{"compound": "HfO2 in the antipolar Pbca structure with a cation-site Te doping level of 12.5%", "system": "stress-free, one quasi-random Hf28Te4O64 cell", "method": "HSE06 on r2SCAN+rVV10 geometries", "remark": "not checked against measurements", "energy difference from the polar Pca2_1 phase, E − E(Pca2_1) [meV per formula unit]": 12.3}
{"compound": "Hf0.5Zr0.5O2:Y,Gd (P21/c monoclinic), Y on 3.12% and Gd on 3.12% of cation sites, compensating vacancies on 1.56% of O sites", "system": "stress-free, one quasi-random Hf15Zr15YGdO63 cell", "method": "HSE06 on r2SCAN+rVV10 geometries", "remark": "not checked against measurements", "energy difference from the polar Pca2_1 phase, E − E(Pca2_1) [meV per formula unit]": -55.6}
{"compound": "tetragonal (P42/nmc) HfO2 co-doped with 12.5 at.% Sc and 12.5 at.% Ta (cation basis)", "system": "stress-free, one quasi-random Hf24Sc4Ta4O64 cell", "method": "PBEsol", "remark": "the same calculation in r2SCAN+rVV10 missed its lab check; the tetragonal cell is distorted, and is tetragonal only on average", "energy difference from the polar Pca2_1 phase, E − E(Pca2_1) [meV per formula unit]": 60.7}
{"compound": "ZrO2 + 3.12 at.% Mn (cation basis), orthorhombic Pbca, antipolar, with 1.56% of O sites empty to balance the dopant charge", "system": "stress-free, one quasi-random Zr31MnO63 cell", "method": "LDA", "remark": "not checked against measurements", "energy difference from the polar Pca2_1 phase, E − E(Pca2_1) [meV per formula unit]": -9.8}
{"compound": "antipolar orthorhombic (Pbca) Hf0.5Zr0.5O2 with La on 6.25% of the cation sites, Ge on 3.12% of the cation sites and compensating vacancies on 1.56% of the O sites", "system": "stress-free, one quasi-random Zr15Hf14La2GeO63 cell", "method": "PBEsol", "remark": "not checked against measurements", "energy difference from the polar Pca2_1 phase, E − E(Pca2_1) [meV per formula unit]": -7.7}
{"compound": "tetragonal (P42/nmc) HfO2 with Y on 6.25% of the cation sites and F on 3.12% of the anion sites", "system": "stress-free, one quasi-random Hf30Y2O62F2 cell", "method": "HSE06 on r2SCAN+rVV10 geometries", "remark": "the same calculation in r2SCAN+rVV10 missed its lab check; the tetragonal cell is distorted, and is tetragonal only on average", "energy difference from the polar Pca2_1 phase, E − E(Pca2_1) [meV per formula unit]": 63.7}
{"compound": "tetragonal (P42/nmc) ZrO2 with Al on 6.25% of the cation sites and Ta on 6.25% of the cation sites", "system": "stress-free, one quasi-random Zr28Al2Ta2O64 cell", "method": "r2SCAN", "remark": "the same calculation in r2SCAN+rVV10 missed its lab check", "energy difference from the polar Pca2_1 phase, E − E(Pca2_1) [meV per formula unit]": -2.2}
{"compound": "P42/nmc tetragonal ZrO2, Lu on 12.5% of cation sites, compensating O vacancies on 3.12% of O sites", "system": "stress-free, one quasi-random Zr28Lu4O62 cell", "method": "r2SCAN", "remark": "the same calculation in r2SCAN+rVV10 missed its lab check", "energy difference from the polar Pca2_1 phase, E − E(Pca2_1) [meV per formula unit]": -24.9}
{"compound": "carbon-doped Hf0.5Zr0.5O2, monoclinic P21/c polymorph, 6.25% cation-site doping", "system": "stress-free, one quasi-random Hf15Zr15C2O64 cell", "method": "r2SCAN+rVV10", "remark": "not checked against measurements", "energy difference from the polar Pca2_1 phase, E − E(Pca2_1) [meV per formula unit]": -41.8}
{"compound": "Sc-doped monoclinic Hf0.5Zr0.5O2 (P21/c) with Sc on 6.25% of cation sites and charge-compensating vacancies on 1.56% of O sites", "system": "stress-free, one quasi-random Hf15Zr15Sc2O63 cell", "method": "LDA", "remark": "not checked against measurements", "energy difference from the polar Pca2_1 phase, E − E(Pca2_1) [meV per formula unit]": -43.3}
{"compound": "antipolar orthorhombic (Pbca) Hf0.5Zr0.5O2 with Al on 12.5% of the cation sites and Nb on 12.5% of the cation sites", "system": "stress-free, one quasi-random Hf12Zr12Al4Nb4O64 cell", "method": "PBEsol", "remark": "not checked against measurements", "energy difference from the polar Pca2_1 phase, E − E(Pca2_1) [meV per formula unit]": 20.3}
{"compound": "monoclinic (P21/c) HfO2 with Sn on 25% of the cation sites", "system": "stress-free, one quasi-random Hf24Sn8O64 cell", "method": "LDA", "remark": "not checked against measurements", "energy difference from the polar Pca2_1 phase, E − E(Pca2_1) [meV per formula unit]": -33.2}